First-principles data

PET-OMat-S (machine-learned potential) gives tetragonal YScInN3 in I4mm, No. 107 a lowest optical phonon frequency at Γ (imaginary shown as negative) of 99.71 cm^-1.
GW (G₀W₀@r2SCAN) gives trigonal CdZrSeO6 in P312, No. 149 (with the lattice vectors of CdTiSeO6) a computed lowest direct band-gap energy E_dir of 4.136 eV.
DFT (r2SCAN) gives rhombohedral MgBi2HfO6 in R3, No. 146 a lowest optical phonon frequency at Γ (imaginary shown as negative) of 72.29 cm^-1.
DFT-PBEsol predicts that AgAuGa4 in P4/mmm has a density of states within about 0.4 eV of the Fermi energy of 0.301 states/eV per atom.
SevenNet-l3i5 (machine-learned potential) predicts that cubic Mg3GaN in Pm-3m, No. 221 has a lowest optical phonon frequency at Γ (imaginary shown as negative) of 160.8 cm^-1.
r2SCAN+rVV10 predicts that monoclinic Ir2RhP3I5Cl in Cm, No. 8 (remark: doubtful: it includes the strain energy of another functional's geometry) has a ΔEf of -0.53 eV per atom.
MACE-MPA-0 (machine-learned potential) predicts that cubic Sr2ScRuO6 in Fm-3m, No. 225 (remark: not the ground state) has a ΔEf of -2.61 eV per atom.
DFT-PBEsol gives MgPt2Co in C2/m a V/N of 14.0 Å³/atom.
hybrid DFT (HSE06) gives orthorhombic TaNi5 in Cmmm, No. 65 (ε_biax = -1.5% in the (001) plane) a density of states within about 0.2 eV of the Fermi energy of 0.437 states/eV per atom, a total energy per atom referenced to zero strain of 5.166 meV/atom and a direction-averaged in-plane stress σip (positive for tension) of -4.918 GPa.
hybrid DFT (HSE06) gives KCuO in I4/mmm a computed electronic band gap of 2.90 eV.
PET-MAD-S 1.6 (machine-learned potential) gives rhombohedral Sr2PdAg in R3m, No. 160 (remark: without LO-TO splitting) a highest optical phonon frequency at Γ of 174 cm^-1.
DFT (r2SCAN) predicts that rhombohedral ordered K0.5Li0.5F in R-3m, No. 166 has a V/N of 20.2 Å³/atom.
DFT (LDA) predicts that Fe5NiGa2 in I4/mmm (remark: doubtful: it includes the strain energy of another functional's geometry) has a ΔE_mix vs. Pm-3m Fe3Ga and Pm-3m Ni3Ga of 15.36 meV/atom.
hybrid DFT (HSE06) gives hexagonal Ni3Sn in P6_3/mmc, No. 194 (ε_biax = +0.8% in the (0001) plane) a lowest optical phonon frequency at Γ (imaginary shown as negative) of 97.17 cm^-1.
WC predicts that RuSn in P63/mmc has a density of states within about 0.2 eV of the Fermi energy of 0.781 states/eV per atom and an average electron speed at the Fermi level of 4.768 10⁵ m/s.
DFT (r2SCAN) gives monoclinic Li2CdSiSeSTe2 in Cm, No. 8 a crystal density of 4.133 g/cm³, a mean nearest-neighbor separation of 2.392 Å, a cell parameter a of 8.217 Å, a lattice parameter b of 8.611 Å, a cell parameter along the c axis of 7.171 Å and a β angle of the conventional unit cell of 124.5 °.
PET-OMat-S+D3(BJ) (machine-learned potential) predicts that CdGa4Bi4Te in R3m (-1.5% biaxial strain in the (11-20) plane) has a total energy per atom referenced to zero strain of 3.386 meV/atom and a direction-averaged in-plane stress σip (positive for tension) of -1.125 GPa.
rigid-ion Morse (force field) predicts that orthorhombic Al2SnO5 in Cmcm, No. 63 has a lowest optical phonon frequency at Γ (imaginary shown as negative) of 92.59 cm^-1.
DFT-PBEsol predicts that monoclinic ordered Rb0.5Li0.5IO3 in Pm, No. 6 has a vt (polycrystal) of 1.880 km s⁻¹ and a Debye temperature ΘD from the average sound velocity of 232.5 K.
MS-PBEl predicts that tetragonal SrAg2S2 in I4_1/amd, No. 141 (remark: doubtful: it includes the strain energy of another functional's geometry) has a ΔEf of -0.90 eV per atom.
PBEsol+U gives BaPBiO6 in P312 (on the lattice of BaVBiO6) a computed electronic band gap of 0.70 eV.
mBEEF predicts that rhombohedral ordered KRbSe0.5Te0.5 in R3m, No. 160 has a V/N of 45.3 Å³/atom.
PET-OMAD-S+D3(BJ) (machine-learned potential) gives monoclinic As4S5 in P2_1, No. 4 a ΔEf of -0.14 eV per atom.
HSE03 predicts that Ga5N2PAs2 in R3m has a density of states within about 0.2 eV of the Fermi energy of 0.049 states/eV per atom.